First-principles data

formula  symmetry  case  functional  remark  result
Ge5SnSiC  Cm  -  HSE06  -  calculated E_gap 0.0 eV
(11-20) Hf1 O6 Pt2 surface  P-31m  10.4 Å thick film  vdW-DF3-opt2  doubtful: it includes the strain energy of another functional's geometry  surface energy σ 2.0 J m⁻²